Computed values

Nb1 O4 Ru1 (Cmmm, #65) (+1% equibiaxial strain in (010), other strain components zero) was studied in DFT (r2SCAN) (remark: doubtful: the average over energy may be far from the value at the Fermi level itself, and can even change the other way), where its density of states within about 0.2 eV of the Fermi energy equals 0.592 states/eV per atom.